Relaxed structures from a DFT study of an ordered monolayer of the aminosilane C10H12F5NSi (O-H* + R-SiMe2(NMe2) → O-SiMe2R* + HNMe2, R = pentafluorophenyl) on α-quartz SiO2(0001) with 9.7 geminal silanols per nm²

They can include metastable forms, forms that only their symmetry keeps from distorting, and reference structures, such as a clean host or a free molecule. Many lattices were held, and may come from another functional. Learned potentials proposed many of the starting structures, and made any amorphous part.

A slab (16 C, 10 F, 22 H, 36 O and 17 Si atoms), relaxed in rev-vdW-DF2 with the first 24 atoms held:
101
Lattice="-8.2789 -1.5933 0 5.5193 -6.3731 0 0 0 36" pbc="T T F"
H -2.756 -7.263 1.009
O -2.461 -6.338 1
H 0.924 -4.077 1.009
O 1.218 -3.152 1
H -3.676 -2.483 1.009
O -3.381 -1.558 1
H -0.725 -6.367 1.192
H -5.324 -4.774 1.192
H -1.645 -1.588 1.192
O 0.182 -6.099 1.441
O -4.417 -4.506 1.441
O -0.738 -1.32 1.441
Si 1.347 -6.998 2.098
Si -3.253 -5.405 2.098
Si 0.427 -2.218 2.098
O 2.318 -5.86 2.697
O -2.282 -4.266 2.697
O -6.881 -2.673 2.697
O -3.629 -6.429 3.291
O 0.051 -3.242 3.291
O -4.549 -1.649 3.291
Si 3.385 -5.634 3.89
Si -1.215 -4.04 3.89
Si -5.814 -2.447 3.89
O -0.683 -5.456 4.493
O -5.319 -3.885 4.462
O -1.658 -0.667 4.547
O 2.628 -4.813 5.082
O -1.904 -3.192 5.111
O -6.475 -1.637 5.13
Si -1.002 -6.494 5.705
Si 2.594 -3.308 5.678
Si -1.94 -1.703 5.779
O -2.522 -6.275 6.24
O 1.157 -2.994 6.351
O -3.379 -1.457 6.509
O 0.071 -6.29 6.913
O -4.595 -4.73 6.864
O -0.805 -1.459 6.931
Si -3.237 -5.398 7.404
Si 0.482 -2.192 7.601
Si 1.36 -6.955 7.655
O -2.248 -4.192 7.851
O 2.338 -5.793 8.272
O -6.78 -2.748 8.337
O -3.506 -6.371 8.69
O 0.069 -3.264 8.761
O -4.594 -1.504 8.933
Si -1.267 -4.087 9.144
Si 3.583 -5.695 9.334
Si -5.673 -2.573 9.531
O -0.754 -5.567 9.615
H -1.457 -6.234 9.736
O -1.256 -0.737 9.701
O -4.732 -3.885 9.82
H -1.722 -1.573 9.964
H -5.046 -4.714 10.259
H -3.067 -3.436 10.283
O -2.088 -3.243 10.305
O 3.141 -4.87 10.7
O -6.352 -2.114 10.948
H 0.304 -4.237 11.121
H 0.883 -7.037 11.453
H -2.777 -6.019 11.537
H -2.97 -1.244 11.586
H 1.325 -2.983 11.847
H -1.077 -5.638 11.925
C 0.891 -3.979 12.006
H -0.479 -1.93 11.959
C 1.793 -6.985 12.065
Si 2.271 -5.192 12.113
C -1.95 -6.214 12.238
H -1.216 -0.362 12.235
Si -7.125 -1.658 12.366
C -0.42 -1.029 12.574
F -4.552 -4.156 12.654
H 0.234 -3.942 12.881
H -3.922 -1.052 13.048
H -2.248 -5.845 13.225
C 3.315 -4.693 13.641
H -0.626 -1.307 13.616
C -4.409 -5.009 13.71
C -6.247 -1.821 14.102
F 0.045 -5.912 14.175
F 1.275 -2.48 14.403
C -0.173 -7.108 14.795
C 3.535 -5.489 14.767
C -3.656 -4.542 14.782
F -3.106 -3.306 14.763
F 3.009 -6.741 14.85
C -6.44 -2.946 14.914
C -3.429 -5.39 15.866
C 4.299 -5.077 15.859
C 0.188 -7.128 16.141
C -6.1 -3.019 16.263
F 0.729 -6.038 16.721
F 4.51 -5.902 16.904
F -2.685 -4.975 16.907
C -5.531 -1.913 16.888
F 1.974 -2.563 16.962
F -5.18 -1.963 18.181

A slab (16 C, 10 F, 22 H, 36 O and 17 Si atoms), relaxed in rev-vdW-DF2 with the first 24 atoms held:
101
Lattice="-8.2789 -1.5933 0 5.5193 -6.3731 0 0 0 36" pbc="T T F"
H -2.756 -7.263 1.009
O -2.461 -6.338 1
H 0.924 -4.077 1.009
O 1.218 -3.152 1
H -3.676 -2.483 1.009
O -3.381 -1.558 1
H -0.725 -6.367 1.192
H -5.324 -4.774 1.192
H -1.645 -1.588 1.192
O 0.182 -6.099 1.441
O -4.417 -4.506 1.441
O -0.738 -1.32 1.441
Si 1.347 -6.998 2.098
Si -3.253 -5.405 2.098
Si 0.427 -2.218 2.098
O 2.318 -5.86 2.697
O -2.282 -4.266 2.697
O -6.881 -2.673 2.697
O -3.629 -6.429 3.291
O 0.051 -3.242 3.291
O -4.549 -1.649 3.291
Si 3.385 -5.634 3.89
Si -1.215 -4.04 3.89
Si -5.814 -2.447 3.89
O -0.664 -5.445 4.487
O -5.36 -3.874 4.523
O -1.639 -0.694 4.48
O 2.699 -4.834 5.124
O -1.948 -3.226 5.099
O -6.495 -1.585 5.106
Si -0.976 -6.453 5.727
Si 2.618 -3.333 5.732
Si -1.977 -1.718 5.7
O -2.425 -6.104 6.371
O 1.123 -3.189 6.364
O -3.421 -1.43 6.376
O 0.128 -6.233 6.907
O -4.556 -4.704 6.906
O -0.876 -1.536 6.878
Si 0.421 -2.263 7.508
Si 1.403 -6.967 7.593
Si -3.208 -5.32 7.565
O -6.799 -2.703 7.93
O 2.426 -5.901 8.288
O -2.333 -4.125 8.261
O -3.496 -6.412 8.743
O 0.031 -3.134 8.841
O -4.551 -1.604 8.793
Si -5.788 -2.568 9.202
Si 3.606 -5.716 9.399
Si -1.18 -4.066 9.424
O -5.083 -3.964 9.625
O -0.507 -5.515 9.706
H -1.003 -6.335 9.935
O -1.151 -0.719 9.862
H -5.537 -4.739 10.011
H -1.584 -1.467 10.33
H -7.628 -2.039 10.358
O -6.659 -1.835 10.4
O 3.074 -4.903 10.722
O -1.748 -3.385 10.848
H 0.851 -6.739 11.042
H -2.693 -6.344 11.565
H 0.262 -3.751 11.7
H 1.669 -2.694 11.755
H -4.596 -4.522 11.916
H -3.279 -1.1 11.865
C 1.43 -6.739 11.972
H -0.982 -6.135 12.025
H -4.466 -2.773 11.998
Si 2.233 -5.088 12.166
C 1.189 -3.55 12.247
C -2.007 -5.865 12.279
Si -2.317 -4.043 12.321
C -4.126 -3.702 12.462
F -0.986 -0.714 12.667
H 0.799 -7.059 12.808
H -2.206 -6.269 13.278
H 0.936 -3.221 13.257
H -4.471 -3.715 13.503
C 4.376 -6.248 13.732
C 3.416 -5.235 13.679
C -1.617 -3.517 14.062
F -0.02 -5.313 14.198
F -3.217 -1.75 14.303
F 0.679 -1.037 14.749
C 3.375 -4.423 14.816
C -0.707 -4.295 14.792
C -2.272 -2.56 14.849
C -0.263 -0.067 14.791
F 2.466 -3.417 14.932
C -3.078 -7.169 15.884
C -4.029 -6.152 15.895
C -0.428 -4.127 16.147
C -2.035 -2.353 16.207
F 0.481 -4.911 16.761
F -2.221 -7.315 16.909
F -4.095 -5.308 16.945
C -1.096 -3.14 16.867
F -2.696 -1.387 16.878
F -0.838 -2.949 18.17

A slab (16 C, 10 F, 22 H, 36 O and 17 Si atoms), relaxed in rev-vdW-DF2 with the first 24 atoms held:
101
Lattice="-8.2789 -1.5933 0 5.5193 -6.3731 0 0 0 36" pbc="T T F"
H -2.756 -7.263 1.009
O -2.461 -6.338 1
H 0.924 -4.077 1.009
O 1.218 -3.152 1
H -3.676 -2.483 1.009
O -3.381 -1.558 1
H -0.725 -6.367 1.192
H -5.324 -4.774 1.192
H -1.645 -1.588 1.192
O 0.182 -6.099 1.441
O -4.417 -4.506 1.441
O -0.738 -1.32 1.441
Si 1.347 -6.998 2.098
Si -3.253 -5.405 2.098
Si 0.427 -2.218 2.098
O 2.318 -5.86 2.697
O -2.282 -4.266 2.697
O -6.881 -2.673 2.697
O -3.629 -6.429 3.291
O 0.051 -3.242 3.291
O -4.549 -1.649 3.291
Si 3.385 -5.634 3.89
Si -1.215 -4.04 3.89
Si -5.814 -2.447 3.89
O -0.716 -5.476 4.458
O -5.312 -3.852 4.531
O -1.646 -0.691 4.496
O 2.712 -4.788 5.117
O -1.899 -3.249 5.124
O -6.546 -1.611 5.096
Si -1.036 -6.474 5.702
Si -1.978 -1.738 5.697
Si 2.68 -3.293 5.761
O -3.489 -1.571 6.266
O -2.447 -6.136 6.425
O 1.214 -3.037 6.427
O 0.099 -6.259 6.842
O -4.485 -4.658 6.935
O -0.905 -1.535 6.903
Si 1.385 -7.024 7.443
Si -3.193 -5.348 7.646
Si 0.428 -2.17 7.565
O 2.493 -5.938 7.902
O -6.914 -2.547 8.12
O -2.248 -4.252 8.422
O -4.539 -1.558 8.735
O -3.597 -6.427 8.799
O 0.092 -3.12 8.851
Si 3.42 -5.756 9.232
Si -5.767 -2.478 9.274
Si -1.039 -4.08 9.512
O -5.098 -3.91 9.651
O -0.219 -5.487 9.782
O -1.483 -0.778 9.792
H 2.677 -3.141 9.855
H -0.629 -6.318 10.123
H 1.505 -5.153 10.197
O 2.472 -4.951 10.32
H -1.854 -1.271 10.544
O -6.388 -1.751 10.639
O -1.48 -3.497 11.005
H -3.676 -5.032 11.23
H -2.598 -6.434 11.284
H -3.58 -2.658 11.671
H 0.939 -2.649 11.67
H -3.953 -0.932 11.713
H 2.626 -3.22 11.849
C -3.005 -5.606 11.887
C 1.874 -2.536 12.244
Si -5.931 -2.346 12.166
C -4.122 -1.885 12.238
H 0.838 -4.643 12.35
H 0.053 -6.213 12.381
Si -1.644 -4.45 12.414
F -0.693 -0.762 12.511
H -3.607 -6.03 12.695
C 0.014 -5.205 12.799
H -3.688 -1.788 13.237
H 1.68 -2.824 13.278
C -6.985 -1.622 13.6
C -0.092 -0.191 13.592
H 0.215 -5.278 13.875
F -4.404 -4.371 14.05
C -2.123 -3.637 14.117
F 3.245 -6.298 14.525
C 4.588 -6.16 14.625
F 0.102 -2.881 14.558
C -3.368 -3.816 14.733
C -0.951 -7.473 14.789
F 0.394 -7.35 14.97
C -1.174 -3.074 14.979
C -3.132 -7.181 15.766
C -1.748 -7.049 15.852
C -3.674 -3.443 16.04
C -1.423 -2.681 16.292
F -4.92 -3.622 16.524
F 4.359 -5.18 16.777
C -2.693 -2.858 16.833
F -1.193 -6.514 16.96
F -0.444 -2.126 17.038
F -2.964 -2.473 18.088

A slab (16 C, 10 F, 26 H, 48 O and 22 Si atoms), relaxed in rev-vdW-DF2 with the first 32 atoms held:
122
Lattice="1.8398 -9.5597 0 8.2789 1.5933 0 0 0 36" pbc="T T F"
H 1.844 -8.857 1.009
O 2.138 -7.931 1
H 5.523 -5.67 1.009
O 5.818 -4.745 1
H 0.924 -4.077 1.009
O 1.219 -3.152 1
H 4.603 -0.89 1.009
O 4.898 0.035 1
H 3.874 -7.961 1.192
H 7.554 -4.774 1.192
H 2.955 -3.181 1.192
H 6.634 0.006 1.192
O 4.781 -7.693 1.441
O 8.461 -4.506 1.441
O 3.861 -2.913 1.441
O 7.541 0.274 1.441
Si 5.946 -8.591 2.098
Si 1.347 -6.998 2.098
Si 5.026 -3.811 2.098
Si 0.427 -2.218 2.098
O 6.917 -7.453 2.697
O 2.318 -5.86 2.697
O 5.997 -2.673 2.697
O 1.398 -1.08 2.697
O 9.25 -6.429 3.291
O 4.65 -4.835 3.291
O 8.33 -1.649 3.291
O 3.73 -0.056 3.291
Si 7.984 -7.227 3.89
Si 3.385 -5.634 3.89
Si 7.064 -2.447 3.89
Si 2.465 -0.854 3.89
O 3.867 -7.06 4.495
O 7.571 -3.87 4.494
O 2.94 -2.284 4.494
O 6.646 0.909 4.497
O 7.304 -6.404 5.115
O 2.669 -4.805 5.11
O 6.39 -1.626 5.119
O 1.759 -0.034 5.113
Si 3.545 -8.087 5.718
Si 7.265 -4.899 5.72
Si 2.626 -3.3 5.728
Si 6.337 -0.12 5.723
O 5.772 -4.69 6.332
O 4.835 0.08 6.322
O 2.084 -7.845 6.384
O 1.192 -3.012 6.443
O 4.658 -7.866 6.885
O 8.363 -4.661 6.906
O 3.755 -3.083 6.878
O 7.424 0.127 6.916
Si 5.993 -8.562 7.481
Si 5.083 -3.774 7.487
Si 1.385 -6.966 7.572
Si 0.452 -2.139 7.613
O 7.053 -7.439 7.965
O 6.126 -2.637 7.981
O 2.451 -5.877 8.154
O 1.447 -1.001 8.242
O 9.258 -6.304 8.844
O 4.702 -4.676 8.794
O 3.771 0.111 8.797
O 8.316 -1.48 8.882
Si 7.976 -7.204 9.299
Si 7.056 -2.424 9.313
Si 3.506 -5.613 9.366
Si 2.576 -0.807 9.402
O 7.733 -3.764 9.904
O 3.344 -2.171 9.873
O 4.294 -6.914 9.973
O 6.772 1.031 9.962
H 7.28 -4.631 10.084
H 2.928 -3.031 10.124
H 3.901 -7.777 10.239
H 6.316 0.178 10.169
H 6.094 -6.533 10.338
O 7.053 -6.29 10.327
H 5.159 -1.825 10.337
O 6.119 -1.592 10.403
O 2.747 -4.793 10.575
O 1.958 -0.015 10.72
H 2.065 -7.622 11.523
H 0.672 -3.211 11.489
H 8.69 -5.425 11.754
Si 2.017 -5.18 12.04
F 5.246 -4.598 12.047
F 6.285 -8.409 12.077
C 1.444 -6.936 12.117
H 7.925 0.137 12.066
H 7.963 -2.837 12.304
H 2.972 -2.592 12.338
C 8.942 -2.343 12.315
Si 1.832 -0.358 12.37
H 4.114 -1.28 12.678
H 9.557 -7.831 12.795
C 8.35 0.836 12.797
C 3.091 -1.643 12.866
C 5.642 -8.044 13.223
H 1.458 -7.268 13.165
C 4.645 -4.517 13.268
H 0.766 -3.395 13.263
C 4.33 -8.474 13.43
C 3.307 -4.87 13.425
H 8.296 0.38 13.799
F 7.628 -6.904 13.912
H 2.987 -1.836 13.948
F 6.722 -3.7 14.121
C 6.369 -7.317 14.159
C 5.424 -4.022 14.313
C 3.774 -8.128 14.663
C 2.805 -4.749 14.724
F 2.508 -8.504 14.987
F 1.512 -5.109 14.968
C 5.78 -7.02 15.388
C 4.472 -7.424 15.643
C 4.86 -3.86 15.577
C 3.534 -4.238 15.793
F 6.469 -6.328 16.315
F 5.599 -3.373 16.588
F 3.895 -7.125 16.825
F 2.99 -4.113 17.019

A slab (16 C, 10 F, 26 H, 48 O and 22 Si atoms), relaxed in rev-vdW-DF2 with the first 32 atoms held:
122
Lattice="-1.8398 9.5597 0 -9.1988 3.1866 0 0 0 36" pbc="T T F"
H -4.596 2.296 1.009
O -4.301 3.221 1
H -9.195 3.89 1.009
O -8.9 4.815 1
H -5.516 7.076 1.009
O -5.221 8.001 1
H -10.115 8.669 1.009
O -9.82 9.595 1
H -2.565 3.192 1.192
H -7.164 4.786 1.192
H -3.485 7.972 1.192
H -8.084 9.565 1.192
O -1.658 3.46 1.441
O -6.257 5.053 1.441
O -2.578 8.24 1.441
O -7.177 9.833 1.441
Si -0.493 2.562 2.098
Si -5.092 4.155 2.098
Si -1.413 7.341 2.098
Si -6.012 8.935 2.098
O -4.122 5.293 2.697
O -8.721 6.887 2.697
O -5.041 10.073 2.697
O -9.641 11.666 2.697
O -0.869 1.538 3.291
O -5.468 3.131 3.291
O -1.789 6.317 3.291
O -6.388 7.911 3.291
Si -2.135 0.739 3.89
Si -6.734 2.333 3.89
Si -3.054 5.519 3.89
Si -7.654 7.112 3.89
O -2.586 4.09 4.501
O -7.146 5.688 4.489
O -3.486 8.873 4.491
O -8.07 10.47 4.501
O -2.845 1.557 5.113
O -7.416 3.157 5.114
O -3.768 6.35 5.109
O -8.327 7.932 5.12
Si -2.905 3.062 5.723
Si -7.455 4.663 5.718
Si -3.801 7.856 5.724
Si -8.376 9.437 5.725
O -8.948 4.881 6.328
O -9.875 9.631 6.328
O -4.363 3.294 6.404
O -5.236 8.152 6.427
O -1.787 3.283 6.886
O -6.354 4.908 6.9
O -2.676 8.068 6.879
O -7.289 9.677 6.92
Si -9.645 5.79 7.484
Si -10.552 10.55 7.488
Si -5.061 4.193 7.58
Si -5.977 9.007 7.607
O -8.611 6.933 7.98
O -9.492 11.673 7.973
O -3.979 5.271 8.152
O -4.997 10.15 8.248
O -0.82 1.696 8.789
O -1.738 6.472 8.802
O -5.491 3.301 8.87
O -6.371 8.035 8.856
Si -6.743 2.353 9.315
Si -7.664 7.144 9.3
Si -2.018 0.784 9.398
Si -2.925 5.523 9.369
O -7.048 5.786 9.922
O -3.098 8.968 9.858
O -2.126 4.226 9.97
O -7.895 10.607 9.955
H -7.519 4.93 10.085
H -3.525 8.117 10.116
H -2.513 3.364 10.249
H -8.326 9.738 10.167
H -10.509 12.502 10.296
O -7.715 3.2 10.364
H -9.497 7.822 10.409
O -8.537 8.056 10.371
O -3.696 6.319 10.588
O -2.613 1.577 10.725
H -4.323 3.425 11.533
H -5.876 7.755 11.562
H -5.97 4.07 11.681
H -6.741 9.561 11.975
F -10.407 9.886 12.006
C -4.955 4.121 12.099
Si -4.378 5.88 12.06
F -9.435 6.055 12.185
H -3.465 8.529 12.309
Si -2.777 1.185 12.362
C -5.771 7.058 12.405
H -6.717 6.507 12.482
H -0.482 0.284 12.653
C -6.373 10.28 12.716
H -7.037 11.149 12.671
C -3.343 9.474 12.844
H -5.009 3.782 13.145
C -1.787 6.719 13.24
C -0.933 3.156 13.322
H -5.633 7.637 13.326
C -3.076 6.223 13.423
C -2.209 2.618 13.489
H -6.462 9.832 13.717
H -3.441 9.273 13.925
F -9.038 11.042 14.028
F -8.275 7.655 14.071
C -9.494 7.119 14.285
C -10.255 10.51 14.262
C -2.818 2.89 14.717
C -3.566 6.303 14.729
F -4.059 2.412 15
F -4.812 5.812 14.996
C -0.93 4.149 15.506
C -1.608 7.419 15.538
C -2.201 3.628 15.726
C -2.876 6.892 15.784
F -9.52 8.067 16.459
F -10.112 11.187 16.53
F -2.824 3.859 16.898
F -3.405 6.96 17.02

A slab (16 C, 10 F, 26 H, 48 O and 22 Si atoms), relaxed in rev-vdW-DF2 with the first 32 atoms held:
122
Lattice="1.8398 -9.5597 0 8.2789 1.5933 0 0 0 36" pbc="T T F"
H 1.844 -8.857 1.009
O 2.138 -7.931 1
H 5.523 -5.67 1.009
O 5.818 -4.745 1
H 0.924 -4.077 1.009
O 1.219 -3.152 1
H 4.603 -0.89 1.009
O 4.898 0.035 1
H 3.874 -7.961 1.192
H 7.554 -4.774 1.192
H 2.955 -3.181 1.192
H 6.634 0.006 1.192
O 4.781 -7.693 1.441
O 8.461 -4.506 1.441
O 3.861 -2.913 1.441
O 7.541 0.274 1.441
Si 5.946 -8.591 2.098
Si 1.347 -6.998 2.098
Si 5.026 -3.811 2.098
Si 0.427 -2.218 2.098
O 6.917 -7.453 2.697
O 2.318 -5.86 2.697
O 5.997 -2.673 2.697
O 1.398 -1.08 2.697
O 9.25 -6.429 3.291
O 4.65 -4.835 3.291
O 8.33 -1.649 3.291
O 3.73 -0.056 3.291
Si 7.984 -7.227 3.89
Si 3.385 -5.634 3.89
Si 7.064 -2.447 3.89
Si 2.465 -0.854 3.89
O 3.886 -7.039 4.549
O 7.555 -3.874 4.497
O 2.945 -2.295 4.45
O 6.609 0.895 4.485
O 7.316 -6.412 5.131
O 2.669 -4.818 5.103
O 6.352 -1.628 5.097
O 1.799 -0.009 5.131
Si 7.253 -4.901 5.723
Si 2.617 -3.306 5.678
Si 6.311 -0.13 5.713
Si 3.621 -8.071 5.787
O 5.753 -4.718 6.342
O 1.139 -3.079 6.304
O 4.853 0.065 6.404
O 2.183 -7.8 6.514
O 3.733 -3.047 6.83
O 8.362 -4.659 6.894
O 7.428 0.125 6.865
O 4.761 -7.871 6.951
Si 5.072 -3.722 7.441
Si 0.454 -2.195 7.487
Si 6.034 -8.635 7.619
Si 1.396 -6.882 7.614
O 6.163 -2.601 7.845
O 1.499 -1.071 8.012
O 2.375 -5.715 8.204
O 7.169 -7.679 8.277
O 4.646 -4.496 8.807
O 8.35 -1.496 8.782
O 9.208 -6.163 8.91
O 3.721 -0.041 8.867
Si 6.962 -2.244 9.237
Si 3.481 -5.472 9.385
Si 2.33 -0.757 9.374
Si 7.974 -7.019 9.541
H 5.165 -0.92 9.609
O 4.309 -6.81 9.821
H 3.865 -7.687 10.044
O 5.994 -1.211 10.05
O 7.477 -3.489 10.114
O 3.345 -9.177 10.242
H 5.935 -6.366 10.213
H 7.045 -4.368 10.245
H 2.581 -2.947 10.292
O 2.744 -1.979 10.335
H 2.373 -9.312 10.373
O 6.886 -6.096 10.36
O 8.742 -8.013 10.598
O 2.8 -4.747 10.691
H 8.596 -0.605 11.579
H 5.989 -8.353 11.763
H 4.494 -0.548 11.826
H 9.058 -5.152 11.931
H 7.207 -1.621 12.073
Si 6.579 0.766 12.076
Si 2.63 -5.193 12.318
H 8.425 -3.537 12.311
C 7.737 -0.681 12.265
C 4.75 0.429 12.259
H 3.791 -7.415 12.413
F 5.122 -3.425 12.448
H 4.951 -6.061 12.504
C 9.203 -4.265 12.57
C 3.954 -6.404 12.815
F 1.14 -0.165 13.186
H 8.126 -0.717 13.289
H 4.45 0.433 13.317
C 2.964 -3.685 13.431
C 4.224 -3.081 13.415
C 8.942 -7.612 13.507
H 9.071 -4.568 13.618
C 1.995 -9.145 13.932
H 3.97 -6.477 13.916
F 6.723 -6.866 14.009
C 8.04 -6.941 14.337
C 4.636 -2.156 14.368
F 5.882 -1.633 14.351
C 2.124 -3.287 14.474
F 0.901 -3.86 14.644
C 2.409 -8.516 15.102
C 2.476 -2.318 15.413
C 3.745 -1.752 15.361
F 3.711 -8.507 15.463
C 8.405 -6.293 15.516
C 9.743 -6.287 15.905
F 7.485 -5.649 16.263
F 4.122 -0.83 16.264
F 1.605 -1.936 16.372
F 1.844 -7.249 17.029

A slab (16 C, 10 F, 30 H, 60 O and 27 Si atoms), relaxed in rev-vdW-DF2 with the first 40 atoms held:
143
Lattice="6.4392 -11.153 0 8.2789 1.5933 0 0 0 36" pbc="T T F"
H 6.443 -10.45 1.009
O 6.738 -9.525 1
H 10.122 -7.263 1.009
O 10.417 -6.338 1
H 5.523 -5.67 1.009
O 5.818 -4.745 1
H 9.203 -2.483 1.009
O 9.497 -1.558 1
H 4.603 -0.89 1.009
O 4.898 0.035 1
H 8.474 -9.554 1.192
H 12.153 -6.367 1.192
H 7.554 -4.774 1.192
H 2.955 -3.181 1.192
H 6.634 0.006 1.192
O 9.381 -9.286 1.441
O 4.781 -7.693 1.441
O 8.461 -4.506 1.441
O 3.861 -2.913 1.441
O 7.541 0.274 1.441
Si 10.546 -10.185 2.098
Si 5.946 -8.591 2.098
Si 9.626 -5.405 2.098
Si 5.026 -3.812 2.098
Si 8.706 -0.625 2.098
O 11.517 -9.046 2.697
O 6.917 -7.453 2.697
O 10.597 -4.266 2.697
O 5.997 -2.673 2.697
O 1.398 -1.08 2.697
O 5.57 -9.615 3.291
O 9.25 -6.429 3.291
O 4.65 -4.835 3.291
O 8.33 -1.649 3.291
O 3.73 -0.056 3.291
Si 12.584 -8.82 3.89
Si 7.984 -7.227 3.89
Si 3.385 -5.634 3.89
Si 7.064 -2.447 3.89
Si 2.465 -0.854 3.89
O 8.479 -8.656 4.484
O 12.135 -5.475 4.489
O 7.561 -3.866 4.508
O 2.951 -2.288 4.484
O 6.634 0.914 4.507
O 11.869 -7.997 5.11
O 7.305 -6.405 5.116
O 10.966 -3.234 5.114
O 6.362 -1.608 5.108
O 1.801 -0.03 5.129
Si 8.194 -9.671 5.724
Si 11.822 -6.491 5.723
Si 7.253 -4.903 5.728
Si 2.631 -3.319 5.703
Si 6.341 -0.109 5.741
O 5.754 -4.702 6.329
O 9.426 -1.527 6.331
O 6.714 -9.465 6.37
O 10.375 -6.235 6.42
O 4.902 0.159 6.455
O 9.313 -9.399 6.88
O 4.672 -7.858 6.873
O 8.345 -4.668 6.918
O 3.73 -3.099 6.884
O 7.483 0.122 6.883
Si 6.007 -8.524 7.498
Si 5.061 -3.798 7.491
Si 8.776 -0.622 7.519
Si 10.614 -10.066 7.588
Si 9.652 -5.359 7.597
O 7.033 -7.367 7.981
O 6.113 -2.666 7.982
O 1.62 -1.162 8.039
O 11.647 -8.95 8.181
O 10.682 -4.244 8.191
O 5.624 -9.377 8.836
O 4.678 -4.693 8.799
O 8.354 -1.525 8.806
O 9.241 -6.273 8.882
O 3.724 0.208 8.881
Si 7.955 -7.172 9.325
Si 7.068 -2.408 9.283
Si 2.523 -0.784 9.344
Si 12.74 -8.78 9.385
Si 3.43 -5.535 9.417
O 7.111 1.02 9.816
O 8.595 -8.524 9.927
O 7.703 -3.714 9.981
O 3.383 -2.002 10.028
H 6.667 0.152 10.047
O 4.14 -6.833 10.13
H 8.125 -9.346 10.197
H 7.253 -4.577 10.171
H 3.02 -2.91 10.197
H 12.002 -6.116 10.285
H 5.203 -1.619 10.285
O 6.181 -1.443 10.308
H 0.561 -0.245 10.29
H 6.086 -6.516 10.413
O 7.047 -6.292 10.397
O 1.525 -0.03 10.419
O 2.692 -4.588 10.541
O 12.038 -8.102 10.71
F 5.256 -4.212 11.706
H 8.252 -1.734 11.717
H 8.803 -4.984 11.88
F 6.277 -8.771 12.03
H 1.397 -2.267 11.964
H 9.753 -9.757 12.102
Si 10.337 -3.052 12.099
Si 11.864 -8.55 12.325
H 10.473 -5.502 12.261
C 9.181 -1.604 12.287
H 6.159 0.206 12.337
H 9.419 -8.05 12.454
C 9.696 -4.751 12.478
H 7.549 1.292 12.606
C 10.081 -8.89 12.698
C 6.481 1.142 12.819
C 4.813 -4.002 12.979
C 5.597 -8.258 13.095
C 12.572 -7.099 13.346
C 3.482 -4.24 13.313
H 8.904 -1.488 13.345
H 9.429 -4.837 13.542
F 7.043 -3.353 13.534
F 7.533 -6.956 13.635
H 9.96 -9.135 13.765
C 6.271 -7.349 13.905
C 5.757 -3.546 13.897
H 6.368 1.011 13.91
C 11.964 -6.558 14.48
C 3.155 -4.022 14.654
F 10.698 -6.917 14.822
C 5.632 -6.86 15.043
F 10.161 -2.671 15.079
C 5.373 -3.307 15.215
C 4.325 -7.249 15.328
C 4.058 -3.555 15.604
F 6.286 -6.023 15.872
F 6.278 -2.878 16.112
F 11.984 -5.167 16.422
F 3.686 -3.356 16.884
